Computed values

an YSi2(10-10) [P6/mmm]/La2SiO5(010) [P2_1/c] stack, coincidence cell 2 was studied in r2SCAN+rVV10 with HSE06 band edges (remark: this method failed a lab check: a barrier's change between two metals on one substrate), where its ΦBn equals 2.68 eV and its ΦBp equals 3.56 eV.

a Bi4Se3(0001) [R-3m]/LaAlO3(110) [Pm-3m] stack was studied in r2SCAN+rVV10 with HSE06 band edges (remark: this method failed a lab check: a barrier's change between two metals on one substrate), where its ΦBn equals 2.04 eV and its ΦBp equals 2.83 eV.

Fm-3m Ag(111) on F-43m SiC(110) was studied in r2SCAN+rVV10 with HSE06 band edges (remark: this method failed a lab check: a barrier's change between two metals on one substrate), where its ΦBn equals 0.663 eV and its ΦBp equals 1.56 eV. Measurements on Ag on SiC (6H) find a Schottky barrier for electrons of 1.1 eV (300 K, n-type, C face, I-V) and a Schottky barrier for holes of 1.15 eV (p-type, photoresponse).

an AuZn(100) [Pm-3m]/HfSiO4(110) [I4_1/amd] stack, coincidence cell 2 was studied in r2SCAN+rVV10 with HSE06 band edges (remark: this method failed a lab check: a barrier's change between two metals on one substrate), where its ΦBn equals 2.18 eV and its ΦBp equals 5.11 eV.

a Cu(100) [Fm-3m]/MgS(100) [Fm-3m] stack was studied in r2SCAN+rVV10 with HSE06 band edges (remark: this method failed a lab check: a barrier's change between two metals on one substrate), where its ΦBn equals 1.02 eV and its ΦBp equals 2.82 eV.

Within r2SCAN+rVV10 with HSE06 band edges, a TiC(100) [Fm-3m]/SiC2N4(100) [Pn-3m] stack (remark: this method failed a lab check: a barrier's change between two metals on one substrate) is found to have a ΦBn of 3.62 eV and a ΦBp of 1.95 eV.

Within r2SCAN+rVV10 with HSE06 band edges, a BaAg5(11-21) [P6/mmm]/YScO3(110) [Pnma] stack (remark: this method failed a lab check: a barrier's change between two metals on one substrate) is found to have a ΦBn of 2.65 eV and a ΦBp of 3.65 eV.

P63/mmc Os(0001) on P-4m2 AlInAs2(100) [zincblende (110)] was studied in r2SCAN+rVV10 with HSE06 band edges (remark: this method failed a lab check: a barrier's change between two metals on one substrate), where its ΦBn equals 0.148 eV and its ΦBp equals 1.25 eV.

P63/mcm Hf5Ge3(10-10) on F-43m BeTe(110) was studied in r2SCAN+rVV10 with HSE06 band edges (remark: this method failed a lab check: a barrier's change between two metals on one substrate), where its ΦBn equals 0.936 eV and its ΦBp equals 1.45 eV.

a LaPb3(110) [Pm-3m]/C(110) [Fd-3m] stack, coincidence cell 2 was studied in r2SCAN+rVV10 with HSE06 band edges (remark: this method failed a lab check: a barrier's change between two metals on one substrate), where its ΦBn equals 3.92 eV and its ΦBp equals 1.38 eV.

Within r2SCAN+rVV10 with HSE06 band edges, a TaN(10-11) [P-62m]/ZrSe3(001) [P2_1/m] stack (remark: this method failed a lab check: a barrier's change between two metals on one substrate) is found to have a ΦBn of 0.163 eV and a ΦBp of 0.783 eV.

Within r2SCAN+rVV10 with HSE06 band edges, P-62m Pd2Si(10-10) on Cmce BaB2Se6(001) (remark: this method failed a lab check: a barrier's change between two metals on one substrate) is found to have a ΦBn of 1.33 eV and a ΦBp of 1.26 eV.